Calculated properties

rearranged model of NH2- and NH-bearing amorphous Si3N4 with HF adsorbed at an areal density of 5.2 nm⁻², reaction HF(g) → HF(surface, split or whole), 1.16 nm² cell / rev-vdW-DF2//r2SCAN+rVV10 (remark: not checked against measurements; a rebuilt layer, which a real surface needn't reach; its edge-sharing tetrahedra may be unusually reactive; one patch of a glass that a learned potential made; the starting surface has a lower form) / mean reaction energy (from 3.4 per nm² up to this coverage): -1.31 eV
the reaction Al(CH3)ClI* → AlClI* + CH3* on Al/Cu-terminated θ-CuAl2(101) / harmonic transition-state theory on optB88-vdW//rev-vdW-DF2 (remark: the same calculation in rev-vdW-DF2 missed its lab check on barriers) / log10 of the forward rate constant in s⁻¹ (200 °C): 6.4 / log10 of the forward rate constant in s⁻¹ (300 °C): 7.4 / log10 of the forward rate constant in s⁻¹ (400 °C): 8.1 / log10 of the backward rate constant in s⁻¹ (300 °C, per site at unit coverages): 9.0 / log10 of the reaction probability per collision from the gas (300 °C): 0.0
Si in Fd-3m, Zr interstitial at the perfect screw dislocation, Burgers vector 1/2⟨110⟩, line along ⟨110⟩, core structure: glide set, reconstructed with a double period, one defect per 15.4 Å of line / HSE06 on r2SCAN geometries (remark: not checked against measurements) / most stable charge state (at the core, Fermi level at mid-gap): 0.00 e / most stable charge state (in the bulk, Fermi level at mid-gap): 1 e / transition level above the bulk valence band (+1/0, at the core): 0.42 eV / transition level above the bulk valence band (+3/+2, in the bulk): 0.01 eV / transition level above the bulk valence band (+2/+1, in the bulk): 0.16 eV / transition level above the bulk valence band (+1/0, in the bulk): 0.95 eV
hydroxylated m-HfO2(-111) with 2.3 terminal and 2.3 bridging OH groups per nm², reaction O-H* + MoCl5 → O-MoCl4* + HCl (first ligand exchange), 1.31 nm² cell / r2SCAN+rVV10 (remark: not checked against measurements) / reaction energy (from the separated reactants to the separated products): -2.28 eV / reaction energy (from the separated reactants to the adsorbed products, before desorption): -2.92 eV / desorption energy of the gaseous product: 0.64 eV
borophosphosilicate glass with three B and two P to 14 Si (modelled as Si28B6P4O75), reaction P-O + CH3OH → P-OCH3 + H-O of one molecule with one P-O bond, at one 1.57 Å bond picked as typical, with the attacked P bonded to 4 O, and the leaving O to 1 P and 1 Si at an angle of 163° to the bond / PBE0-D3(BJ) on r2SCAN+rVV10 geometries (remark: the glass is a bond-switching model) / computed gap of the cell at Γ (before the molecule comes): 7.81 eV / computed gap of the cell at Γ (with the molecule beside it, before it reacts): 6.43 eV / computed gap of the cell at Γ (in the product): 7.73 eV
pre-reaction complex of the gas-phase protolysis In(CH3)3 + (CH3)2NNH2 → In(CH3N(CH3)NH)(CH3)2 + CH4, singlet / ωB97X-D3(BJ) / In-C distance (bond that the reaction breaks): 2.18 Å / In-C Mayer bond order (bond that the reaction breaks): 1.02 / H-N distance (bond that the reaction breaks): 1.02 Å / H-N Mayer bond order (bond that the reaction breaks): 0.98 / In-N distance (bond that the reaction forms): 2.40 Å / In-N Mayer bond order (bond that the reaction forms): 0.22
amorphous SiO2 with 4.1 OH per nm², etch step (*O)3Si(OH) + HF(g) + HF(g) → (*O)2SiF(OH) + *OH + HF(g) (HF breaking the Si-O back bond, with a second HF as the proton's relay), at a site where one Si atom starts bonded to O at 1.60, O at 1.63, O at 1.64, O at 1.64 Å, 1.45 nm² cell / r2SCAN+rVV10 (remark: not checked against measurements; one patch of a glass that a learned potential made; one site of one small amorphous model; the surface is metastable, as it has a lower form) / co-adsorption energy of both molecules before reaction (negative if bound): -1.30 eV
GaAlSb2 in P-4m2, point defect W_Al, an ordered alloy / HSE06 (remark: a charge may not be stable) / lowest stable charge: -1 e
HfZrO4 in Pc, V_O-W_Hf, polar orthorhombic phase, Hf and Zr in alternate (001) planes, charge 0, spin 1, on the O site with 2 Hf and 2 Zr at a mean 2.19 Å, about C1 symmetry, nucleus: Zr with 6 O at 2.07 to 2.21 Å, 3.33 Å from the atom with the most spin / DD-PBE0 on HSE06 geometries (remark: hardly checked against measurements for such a metal; the isotropic part is numerically unsure by about 3 MHz; the isotropic part lacks core polarization) / isotropic ⁹¹Zr hyperfine coupling a: 13.4 MHz
InAs(110) (bare), band of the C-H stretch of CH3 bonded to N (the lower in wavenumber of 2 such; one mode per cell) at the reacting site after the step SiMe3(NMe2) → SiMe3* + NMe2*, 1.6 nm² cell / PBEsol (remark: the product may have lower forms) / harmonic wavenumber: 2820 cm-1
the reaction O2* → 2 O* on Ir(111) precovered with 1.9 hfac per nm², 1.61 nm² cell, hfac: hexafluoroacetylacetonate / r2SCAN+rVV10//rev-vdW-DF2 (remark: the same calculation in rev-vdW-DF2 missed its lab check on clean surfaces' barriers) / activation barrier from the adsorbed reactant: 0.08 eV / reverse activation barrier from the separately adsorbed products: 2.56 eV
phosphorus substituting for nickel at the coincidence interface between Si-terminated NiSi2(111) and Si-terminated 3C-SiC(111), one solute atom per 1.13 nm², matched at 9:13 surface cells, rotated by 13.9°, SiC strained by 2.9% and 2.9% / r2SCAN (remark: not checked against measurements; an idealized interface, with no sites tried inside the SiC) / segregation energy from a substitutional site in bulk NiSi2 (negative if bound) (most stable site): -1.15 eV
bilayer of WSiGeN4 (N-Ge-N-W-N-Si-N from the bottom) on WSi2N4 in AbBcBbA CbBaBbC stacking, sites lettered from the bottom, anions in capitals, strained to a common lattice / optB86b-vdW (remark: not checked against measurements) / valence band maximum relative to the vacuum above: -4.708 eV / conduction band minimum relative to the vacuum above: -3.363 eV
amorphous InGaZnO4 with a surface OH density of 6.9 nm⁻², band of the rock of SiH2 bonded to two O (mixed with the skeletal bend at SiH2 bonded to two O; one mode per cell) at the reacting site after the step O-H* + O-SiH2(NEt2)* → (O)2SiH2* + HNEt2 (earlier: SiH2(NEt2)2 binds at O-H and loses NEt2 as HNEt2), 1.2 nm² cell / r2SCAN+rVV10 (remark: one small patch, and a learned potential made the glass; the product may have lower forms) / share of the named motion in the band: 45 %
clean W(110) surface, Cl atom (bonded to 3 W of the surface) of reacted SiCl2 (split into ClSi (on W) and Cl (on W)), coverage 0.88 per nm² / RPBE ΔSCF on r2SCAN+rVV10 geometries (remark: its lab check passed, but had no case like this; other products may be lower) / core-level Cl 2p3/2 binding energy (from the Fermi level, calibrated to one measured line): 199.62 eV
V2N in P-31m, point defect Bi_V / r2SCAN / Bader charge of Bi: 0.01 e / magnetic moment of Bi: 0 μB / relaxation volume: 12.9 Å³ / shortest Bi-N distance: 2.25 Å / shortest Bi-V distance: 2.70 Å
As on Ga's site with added H near the interface of Al2O3 on cation-terminated In0.5Ga0.5As(001), 3.1 Å into the In0.5Ga0.5As from interface 1, the upper cation-terminated (001) face of In0.5Ga0.5As against Al2O3 / HSE06 (remark: one site in one model; its depth differs with its charge) / net spin moment (charge state -1): 0.00 μB
layer of atomic O on the Si-terminated hexagonal MoSi2(10-11) surface, 5.6 O atoms/nm² / RPBE on rescaled rev-vdW-DF2 geometries (remark: the same calculation in rev-vdW-DF2 missed its lab check on pure metals) / mean adsorption energy per O atom (O taken from gaseous H2O minus H2, negative if exothermic): -0.84 eV
Ni at the grain boundary of a Σ5 (001) twist bicrystal of fcc Cu, substituting for Cu, 3.13 solute atoms per nm² / r2SCAN + Landauer transport (remark: this method missed its lab check on pure metals' clean boundaries; the solute hardly binds there; the solute's site lies off the boundary plane; may not be converged) / specific resistance added to the clean boundary's: 0.040 fΩ m² / specific resistance: 0.198 fΩ m² / mean electron reflection probability: 18.0 % / Landauer conductance per area: 0.9080 ×10¹⁵ S/m²
amorphous In-Ga-Zn oxide (In:Ga:Zn = 1:3:6), Zn atom (bonded to 4 O; 3.72 Å from the defect) at an O vacancy holding one H (charge -1; as H on metal; the missing O was bonded to 1 Ga and 3 Zn; nearest metals Zn at 1.5 Å, Ga at 1.7 Å, Zn at 2.0 Å, Zn at 2.3 Å and Ga at 3.5 Å) / r2SCAN (remark: such values missed their lab check; a learned potential made the glass; metals trap two of the electrons, and in HSE06 such forms are almost never as stable as charge +1) / quadrupole coupling C_Q of ⁶⁷Zn: 25.3 MHz / field-gradient asymmetry η: 0.24
polar orthorhombic (Pca21) Hf0.5Zr0.5O2 with N on 3.12% of the anion sites and compensating vacancies on 1.56% of the O sites, (111) film at -2% biaxial strain, one quasi-random Hf16Zr16O61N2 cell, single domain, axis 1 the long one and 3 along the polarization as counted from fluorite / PBEsol (remark: not checked against measurements) / piezoelectric constant e33: -1.44 C/m² / piezoelectric constant e31: -0.92 C/m² / piezoelectric constant e32: -1.49 C/m² / piezoelectric constant e15: -0.08 C/m² / piezoelectric constant e24: 0.77 C/m²
GaAs, Ga_As-Ga_As, charge +1, spin 1/2, about Cs symmetry, nucleus: Ga with 2 As at 2.42 Å and 2 Ga at 2.43 to 2.63 Å, 2.63 Å from the atom with the most spin / DD-PBE0 on HSE06 geometries (remark: the ground state is unsure) / net spin on the atom (in its Voronoi cell): 0.003 electrons
amorphous HfO2 film on amorphous Al2O3, O atom (bonded to 2 Al at 1.74 to 2.12 Å and 1 Hf at 1.99 Å; 0.5 Å into the amorphous Al2O3 from the interface) in a stack / PBEsol ΔSCF on HSE06 geometries (remark: atoms' shifts narrowly missed their lab check; one small model of the interface) / core-level O 1s binding-energy shift (relative to the mean line inside the amorphous Al2O3): 0.07 eV / initial-state part of the O 1s shift (relative to the mean line inside the amorphous Al2O3): 0.43 eV / final-state (screening) part of the O 1s shift (relative to the mean line inside the amorphous Al2O3): -0.36 eV
α-SnO, point defect Si_i / r2SCAN+rVV10 with HSE06 band edges + a hydrogenic model with r2SCAN's band mass (remark: an unsure finite-size correction; a lower state may be missing; this method missed its lab check) / transition level above valence band (+2/+1): 0.23 eV / transition level below conduction band (+2/+1): 0.04 eV / transition level above valence band (+1/0): 0.26 eV / transition level below conduction band (+1/0): 0.01 eV
initially bare Rh(111), after adsorbing 8.0 Br per nm², 0.75 nm² cell / r2SCAN+rVV10 (remark: r2SCAN+rVV10's magnetism here may be an artefact) / number of broken back bonds in the cell: 0
amorphous Ga-Zn mixed oxide with a molar Ga-to-Zn ratio of 2:1, Zn atom (bonded to 4 O; 2.53 Å from the defect) at interstitial H (charge -1; as a hydroxyl; nearest metals Ga at 2.5 Å, Zn at 2.5 Å, Zn at 2.5 Å, Zn at 2.6 Å and Ga at 2.7 Å) / r2SCAN (remark: such values missed their lab check; a learned potential made the glass; metals trap two of the electrons; includes a lasting rearrangement of the glass) / quadrupole coupling C_Q of ⁶⁷Zn: -20.7 MHz / field-gradient asymmetry η: 0.36
Sn–N bond-breaking step in wet etching of surface-oxidized tin nitride by aqueous HF with H3O⁺ (Sn(OH)3-NHSn(OH)3 cluster), 3 further explicit waters, etchant at 1 mol/L, its parts already together, a path on which the metal first binds the new group / ωB97M-V/C-PCM//B3LYP-D4 (remark: this method missed its lab check; the change with temperature is unreliable; the metal has fewer neighbors than in many solids, so may react far more easily than its film; the metal may hold too few waters; ωB97M-V's barriers on metals are below measured ones; forms with a further bridge, which can be much lower, were left out) / log10 of the Eyring rate per bond in s⁻¹ (80 °C, 1 mol/L of preassociated etchant): 0.6
the aqueous cleavage of the Si-O bond of Si(OH)3-OAs(OH)2 (a cluster model of arsenic-doped oxide) by H2PO4⁻, 3 further explicit waters, etchant at 1 mol/L, associative path / r2SCAN-D4/SMD//B3LYP-D4 (remark: this method missed its lab check) / Gibbs energy barrier at 25 °C (largest rise from the reactants or any minimum reached first): 47.9 kJ/mol / log10 of the Eyring rate per bond in s⁻¹ (25 °C, 1 mol/L of etchant): 4.4
an As vacancy with added 2 H near the interface of Al2O3 on As-terminated GaAs(001), 0.7 Å into the GaAs from interface 1, the upper As-terminated (001) face of GaAs against Al2O3 / r2SCAN (remark: one site in one model; the defect moves or rebonds away from this site; includes a wider rearrangement of the stack; not checked against measurements) / binding energy (positive if bound) relative to 2 free H atoms (charge +1 before and after): 6.15 eV / binding energy (positive if bound) relative to 2 free H atoms (charge 0 before and after): 5.28 eV / binding energy (positive if bound) relative to 2 free H atoms (Fermi level at the VBM of GaAs): 5.93 eV
crystalline Cr(C4H6)(CO)4, with C4H6 given by the SMILES C=CC=C, molecular crystal, space group P-1, 2 formula units per primitive cell / rev-vdW-DF2 (remark: this method missed its lab check on differences between like compounds; probably too high, as the crystal has no thermal expansion or disorder) / sublimation entropy at 298 K and 1 bar: 204 J/(mol K)
monoclinic Ga2O3, Zn_Ga-Be_Ga, in its lowest form at each charge / DD-r2SCAN (remark: not checked against measurements) / relaxation volume (charge 0): 0.7 Å³ / slope of the formation energy with tensile biaxial strain in the (001) plane (charge 0): -39 meV/% / slope of the formation energy with tensile strain under uniaxial stress along [100] (charge 0): -22 meV/%
clean Ta(110) surface after uptake of 6.5 Cl atoms/nm², reaction HCl(g) → Cl(surface) + 1/2 H2(g), 0.92 nm² cell / rev-vdW-DF2//r2SCAN+rVV10 (remark: r2SCAN+rVV10 missed its lab check) / mean reaction energy (from zero up to this coverage): -2.42 eV